a-In–Ga–Zn–O with cation ratio In:Ga:Zn = 1:2:1, O atom (bonded to 2 In and 1 Zn at 1.97 to 2.12 Å), quenched structure 7, no defects; r2SCAN (remark: such values missed their lab check; a learned potential made the glass); ¹⁷O quadrupolar coupling constant C_Q: -3.75 MHz; EFG asymmetry parameter η: 0.82
amorphous InGaO_x (In/Ga = 3/1), O atom (bonded to 2 In and 2 Ga; 3.76 Å from the defect) at an O vacancy (charge +2; the missing O was bonded to 4 In; nearest metals In at 2.2 Å, In at 2.4 Å, In at 2.7 Å, In at 2.7 Å and In at 3.3 Å); r2SCAN (remark: such values missed their lab check; a learned potential made the glass; includes a lasting rearrangement of the glass); ¹⁷O quadrupolar coupling constant C_Q: -2.29 MHz; EFG asymmetry parameter η: 0.47
amorphous InZnO_x (In/Zn = 1/1), O atom (bonded to 1 In and 2 Zn at 1.86 to 2.07 Å), quenched structure 7, no defects; r2SCAN (remark: such values missed their lab check; a learned potential made the glass); ¹⁷O quadrupolar coupling constant C_Q: 5.16 MHz; EFG asymmetry parameter η: 0.45
amorphous GaZnO_x (Ga/Zn = 2/1), O atom (bonded to 2 Ga at 1.79 Å), quenched structure 7, no defects; r2SCAN (remark: such values missed their lab check; a learned potential made the glass); ¹⁷O quadrupolar coupling constant C_Q: -5.15 MHz; EFG asymmetry parameter η: 0.65
a-In–Ga–Zn–O with cation ratio In:Ga:Zn = 1:4:1, O atom (bonded to 3 Ga; 2.99 Å from the defect) at interstitial H (charge -1; as H on metal; nearest metals Ga at 1.6 Å, Zn at 2.7 Å, Ga at 3.1 Å, Ga at 3.2 Å and Zn at 3.3 Å); LAK on r2SCAN geometries (remark: such values missed their lab check; a learned potential made the glass; usually not the lowest form at this charge); ¹⁷O quadrupolar coupling constant C_Q: 4.62 MHz
a-In–Ga–Zn–O with cation ratio In:Ga:Zn = 2:1:3, O atom (bonded to 1 In, 1 Ga and 2 Zn at 1.87 to 2.24 Å), quenched structure 3, no defects; HSE06 on r2SCAN geometries (remark: such values missed their lab check; a learned potential made the glass); ¹⁷O quadrupolar coupling constant C_Q: -2.92 MHz
a-In–Ga–Zn–O with cation ratio In:Ga:Zn = 5:1:3, O atom (bonded to 3 In and 1 Zn; 3.17 Å from the defect) at interstitial H (charge -1; as a hydroxyl; nearest metals Zn at 2.6 Å, In at 2.6 Å, Ga at 2.6 Å, Zn at 2.6 Å and Ga at 2.7 Å); LAK on r2SCAN geometries (remark: such values missed their lab check; a learned potential made the glass; it may ionize in a larger cell; metals trap two of the electrons, and in HSE06 such forms are almost never as stable as charge +1; includes a lasting rearrangement of the glass); ¹⁷O quadrupolar coupling constant C_Q: 2.08 MHz
am-In<sub>2</sub>O<sub>3</sub>, O atom (bonded to 4 In; 3.26 Å from the defect) at interstitial H (charge +1; as a hydroxyl; nearest metals In at 2.6 Å, In at 2.6 Å, In at 2.6 Å, In at 2.7 Å and In at 2.8 Å); LAK on r2SCAN geometries (remark: such values missed their lab check; a learned potential made the glass); ¹⁷O quadrupolar coupling constant C_Q: 2.11 MHz
amorphous In-Ga-Zn oxide (In:Ga:Zn = 1:1:2), O atom (bonded to 1 In and 2 Zn at 1.87 to 2.09 Å), defect-free, quenched sample 8; HSE06 on r2SCAN geometries (remark: such values missed their lab check; a learned potential made the glass); ¹⁷O quadrupolar coupling constant C_Q: 5.19 MHz
am-Ga<sub>2</sub>O<sub>3</sub>, O atom (of a hydroxyl; neighbours Ga at 1.88 Å (which has 4 O), Ga at 1.92 Å (4 O); H at 0.976 Å; 0.98 Å from the defect) at an O vacancy holding two H (charge +2; as one H on metal and a hydroxyl; the missing O was bonded to 3 Ga; nearest metals Ga at 1.8 Å, Ga at 1.9 Å, Ga at 2.3 Å, Ga at 3.0 Å and Ga at 3.7 Å); r2SCAN (remark: such values missed their lab check; a learned potential made the glass; the sign means little, as η is near 1); ¹⁷O quadrupolar coupling constant C_Q: 7.81 MHz; EFG asymmetry parameter η: 0.84
amorphous In-Ga-Zn oxide (In:Ga:Zn = 1:3:2), O atom (bonded to 2 Ga and 1 Zn; 3.81 Å from the defect) (the lower in coupling of 2 such) at an O vacancy with one H 3.8 Å away (charge -1; as H on metal; the missing O was bonded to 3 Ga; the metals nearest to the vacant site are Ga at 1.4 Å, In at 2.1 Å, Zn at 2.4 Å, Ga at 3.3 Å and Ga at 3.4 Å); LAK on r2SCAN geometries (remark: such values missed their lab check; a learned potential made the glass; metals trap two of the electrons, and in HSE06 such forms are almost never as stable as charge +1); ¹⁷O quadrupolar coupling constant C_Q: -5.95 MHz
a-In–Ga–Zn–O with cation ratio In:Ga:Zn = 3:2:1, O atom (bonded to 4 In; 2.75 Å from the defect) at interstitial H (charge +1; as a hydroxyl; nearest metals Ga at 2.5 Å, In at 2.6 Å, In at 2.8 Å, In at 3.1 Å and In at 3.3 Å); r2SCAN (remark: such values missed their lab check; a learned potential made the glass); ¹⁷O quadrupolar coupling constant C_Q: -2.67 MHz; EFG asymmetry parameter η: 0.45
amorphous Ga-Zn oxide (Ga:Zn = 5:1), O atom (bonded to 3 Ga; 3.89 Å from the defect) at interstitial H (charge +1; as a hydroxyl; nearest metals Ga at 2.3 Å, Ga at 2.4 Å, Ga at 2.7 Å, Ga at 2.9 Å and Ga at 3.1 Å); LAK on r2SCAN geometries (remark: such values missed their lab check; a learned potential made the glass); ¹⁷O quadrupolar coupling constant C_Q: 5.76 MHz
amorphous In-Ga oxide (In:Ga = 1:2), O atom (bonded to 1 In and 2 Ga at 1.87 to 2.11 Å), defect-free, quenched sample 7; r2SCAN (remark: such values missed their lab check; a learned potential made the glass); ¹⁷O quadrupolar coupling constant C_Q: 5.17 MHz; EFG asymmetry parameter η: 0.73
amorphous In-Ga-Zn oxide (In:Ga:Zn = 2:3:1), O atom (bonded to 3 In and 1 Zn; to 2 In and 1 Zn without the defect; 3.21 Å from the defect) at an O vacancy (charge +2; the missing O was bonded to 2 In and 2 Zn; nearest metals In at 1.8 Å, Zn at 2.0 Å, Zn at 2.3 Å, In at 3.0 Å and Ga at 3.3 Å); HSE06 on r2SCAN geometries (remark: such values missed their lab check; a learned potential made the glass); ¹⁷O quadrupolar coupling constant C_Q: 1.77 MHz
a-In–Ga–Zn–O with cation ratio In:Ga:Zn = 10:1:1, O atom (bonded to 2 In, 1 Ga and 1 Zn; to 3 In and 1 Ga without the defect; 2.74 Å from the defect) at interstitial H (charge -1; as H on metal; nearest metals In at 1.9 Å, In at 2.1 Å, Ga at 2.3 Å, Ga at 2.6 Å and In at 2.8 Å); r2SCAN (remark: such values missed their lab check; a learned potential made the glass; usually not the lowest form at this charge; the sign means little, as η is near 1); ¹⁷O quadrupolar coupling constant C_Q: 1.93 MHz; EFG asymmetry parameter η: 0.96
amorphous In-Zn oxide (In:Zn = 1:2), O atom (bonded to 2 In and 2 Zn; 3.35 Å from the defect) at an O vacancy holding one H (charge -1; as H on metal; the missing O was bonded to 3 In and 2 Zn; nearest metals In at 1.8 Å, Zn at 2.1 Å, In at 2.3 Å, In at 2.8 Å and Zn at 2.9 Å); HSE06 on r2SCAN geometries (remark: such values missed their lab check; a learned potential made the glass; it may ionize in a larger cell; metals trap two of the electrons, and in HSE06 such forms are almost never as stable as charge +1; the sign means little, as η is near 1); ¹⁷O quadrupolar coupling constant C_Q: -1.39 MHz
a-In–Ga–Zn–O with cation ratio In:Ga:Zn = 2:1:2, O atom (bonded to 2 In and 1 Zn; 3.21 Å from the defect) at an O vacancy (charge 0; the missing O was bonded to 2 In and 1 Ga; nearest metals In at 1.5 Å, In at 2.0 Å, Ga at 2.1 Å, Ga at 3.2 Å and Zn at 3.4 Å); LAK on r2SCAN geometries (remark: such values missed their lab check; a learned potential made the glass); ¹⁷O quadrupolar coupling constant C_Q: 3.64 MHz
amorphous GaZnO_x (Ga/Zn = 1/1), O atom (bonded to 2 Ga and 1 Zn; 2.74 Å from the defect) at interstitial H (charge -1; as H on metal; nearest metals Zn at 1.6 Å, Zn at 2.0 Å, Zn at 3.2 Å, Ga at 3.2 Å and Zn at 3.5 Å); r2SCAN (remark: such values missed their lab check; a learned potential made the glass; usually not the lowest form at this charge); ¹⁷O quadrupolar coupling constant C_Q: 4.92 MHz; EFG asymmetry parameter η: 0.30
amorphous In-Ga oxide (In:Ga = 1:1), O atom (bonded to 3 Ga; 2.91 Å from the defect) at an O vacancy holding two H (charge +2; as one H on metal and a hydroxyl; the missing O was bonded to 3 Ga; nearest metals Ga at 1.9 Å, Ga at 2.0 Å, Ga at 2.4 Å, In at 3.3 Å and Ga at 3.3 Å); r2SCAN (remark: such values missed their lab check; a learned potential made the glass); ¹⁷O quadrupolar coupling constant C_Q: 6.18 MHz; EFG asymmetry parameter η: 0.17
amorphous GaZnO_x (Ga/Zn = 1/2), O atom (bonded to 1 Ga and 2 Zn; 3.57 Å from the defect) at an O vacancy holding two H (charge +2; as one H on metal and a hydroxyl; the missing O was bonded to 1 Ga and 3 Zn; nearest metals Ga at 1.7 Å, Zn at 2.3 Å, Zn at 2.8 Å, Zn at 3.0 Å and Zn at 3.4 Å); r2SCAN (remark: such values missed their lab check; a learned potential made the glass); ¹⁷O quadrupolar coupling constant C_Q: -3.52 MHz; EFG asymmetry parameter η: 0.87
low-density a-InGaZnO<sub>4</sub> model with ρ = 5.24 g·cm⁻³, O atom (bonded to 1 Ga and 3 Zn; 3.20 Å from the defect) at an O vacancy with one H 3.7 Å away (charge -1; as H on metal; the missing O was bonded to 1 In and 2 Zn; the metals nearest to the vacant site are In at 1.7 Å, Zn at 1.8 Å, Zn at 1.9 Å, Zn at 2.5 Å and Zn at 3.2 Å); HSE06 on r2SCAN geometries (remark: such values missed their lab check; a learned potential made the glass; metals trap two of the electrons, and in HSE06 such forms are almost never as stable as charge +1); ¹⁷O quadrupolar coupling constant C_Q: -2.71 MHz
amorphous In-Ga oxide (In:Ga = 2:1), O atom (bonded to 3 In and 1 Ga at 1.89 to 2.28 Å), defect-free, quenched sample 8; r2SCAN (remark: such values missed their lab check; a learned potential made the glass); ¹⁷O quadrupolar coupling constant C_Q: 2.85 MHz; EFG asymmetry parameter η: 0.76
amorphous In-Zn oxide (In:Zn = 5:1), O atom (bonded to 4 In at 2.14 to 2.43 Å), defect-free, quenched sample 7; HSE06 on r2SCAN geometries (remark: such values missed their lab check; a learned potential made the glass); ¹⁷O quadrupolar coupling constant C_Q: -2.83 MHz
amorphous In-Ga-Zn oxide (In:Ga:Zn = 3:1:1), O atom (bonded to 2 In, 1 Ga and 1 Zn; 3.99 Å from the defect) at interstitial H (charge -1; as H on metal; nearest metals In at 1.8 Å, In at 2.0 Å, Ga at 3.2 Å, Zn at 3.3 Å and Ga at 3.5 Å); LAK on r2SCAN geometries (remark: such values missed their lab check; a learned potential made the glass; usually not the lowest form at this charge); ¹⁷O quadrupolar coupling constant C_Q: 2.32 MHz
amorphous GaZnO_x (Ga/Zn = 1/5), O atom (bonded to 4 Zn at 1.93 to 2.15 Å) (the higher in coupling of 2 such), quenched structure 5, no defects; HSE06 on r2SCAN geometries (remark: such values missed their lab check; a learned potential made the glass); ¹⁷O quadrupolar coupling constant C_Q: -3.00 MHz
amorphous InZnO_x (In/Zn = 1/3), O atom (bonded to 2 In and 2 Zn; 3.17 Å from the defect) at an O vacancy with one H 3.5 Å away (charge -1; as H on metal; the missing O was bonded to 1 In and 3 Zn; the metals nearest to the vacant site are Zn at 1.5 Å, Zn at 2.0 Å, Zn at 2.1 Å, In at 2.1 Å and In at 3.5 Å); r2SCAN (remark: such values missed their lab check; a learned potential made the glass; it may ionize in a larger cell; metals trap two of the electrons, and in HSE06 such forms are almost never as stable as charge +1; the sign means little, as η is near 1); ¹⁷O quadrupolar coupling constant C_Q: 2.27 MHz; EFG asymmetry parameter η: 0.95
amorphous InGaO_x (In/Ga = 1/5), O atom (bonded to 1 In and 3 Ga; 2.82 Å from the defect) at an O vacancy (charge 0; the missing O was bonded to 3 Ga; nearest metals Ga at 1.5 Å, Ga at 2.0 Å, Ga at 2.1 Å, In at 3.5 Å and Ga at 3.7 Å); r2SCAN (remark: such values missed their lab check; a learned potential made the glass); ¹⁷O quadrupolar coupling constant C_Q: 4.30 MHz; EFG asymmetry parameter η: 0.85
amorphous In-Ga-Zn oxide (In:Ga:Zn = 5:1:6), O atom (bonded to 1 In, 1 Ga and 2 Zn; 3.16 Å from the defect) at an O vacancy holding one H (charge -1; as H on metal; the missing O was bonded to 1 In, 1 Ga and 2 Zn; nearest metals Ga at 1.5 Å, Zn at 1.9 Å, In at 2.0 Å, Zn at 2.7 Å and Zn at 2.8 Å); r2SCAN (remark: such values missed their lab check; a learned potential made the glass; it may ionize in a larger cell; metals trap two of the electrons, and in HSE06 such forms are almost never as stable as charge +1); ¹⁷O quadrupolar coupling constant C_Q: -3.22 MHz; EFG asymmetry parameter η: 0.71
amorphous InZnO_x (In/Zn = 2/1), O atom (bonded to 3 In and 1 Zn; 3.44 Å from the defect) at interstitial H (charge -1; as H on metal; nearest metals In at 1.9 Å, In at 2.0 Å, In at 2.2 Å, In at 3.0 Å and Zn at 3.3 Å); HSE06 on r2SCAN geometries (remark: such values missed their lab check; a learned potential made the glass; usually not the lowest form at this charge; includes a lasting rearrangement of the glass); ¹⁷O quadrupolar coupling constant C_Q: 3.02 MHz
amorphous In-Ga-Zn oxide (In:Ga:Zn = 4:1:1), O atom (bonded to 2 In, 1 Ga and 1 Zn at 1.94 to 2.43 Å), defect-free, quenched sample 5; HSE06 on r2SCAN geometries (remark: such values missed their lab check; a learned potential made the glass); ¹⁷O quadrupolar coupling constant C_Q: -2.39 MHz
amorphous InZnO_x (In/Zn = 1/5), O atom (bonded to 2 In and 2 Zn; 3.21 Å from the defect) at an O vacancy (charge +2; the missing O was bonded to 2 In and 2 Zn; nearest metals In at 2.2 Å, Zn at 2.2 Å, In at 2.4 Å, Zn at 2.5 Å and Zn at 3.2 Å); HSE06 on r2SCAN geometries (remark: such values missed their lab check; a learned potential made the glass; the structure isn't a minimum in HSE06); ¹⁷O quadrupolar coupling constant C_Q: 4.86 MHz